ReCa2N3 (No. 15) / DFT (r2SCAN) / number of electrons in occupied 5d states per Re atom 4.8 / band center ε_5d − E_F of occupied Re states -5.47 eV / number of electrons in occupied 2p states per N atom 4.3 / band center ε_2p − E_F of occupied N states -4.51 eV
Ag2NiBr6 (P21/c) / r²SCAN+U+rVV10 / number of electrons in occupied 4d states per Ag atom 9.6 / band center ε_4d − E_F of occupied Ag states -3.51 eV / number of electrons in occupied 3d states per Ni atom 8.3 / band center ε_3d − E_F of occupied Ni states -3.81 eV / number of electrons in occupied 4p states per Br atom 5.4 / band center ε_4p − E_F of occupied Br states -2.32 eV
ZrY2Ge2 (No. 127) / DFT (r2SCAN) / number of electrons in occupied 4p states per Ge atom 3.1 / band center ε_4p − E_F of occupied Ge states -2.46 eV
Al21Rh4 (No. 64) / DFT (r2SCAN) / number of electrons in occupied 4d states per Rh atom 8.5 / band center ε_4d − E_F of occupied Rh states -3.80 eV / number of electrons in occupied 3p states per Al atom 2.1 / band center ε_3p − E_F of occupied Al states -3.95 eV